Calculated properties

ZrBeB(11-24) (P63/mmc) by r²SCAN → work function Φ 3.9 eV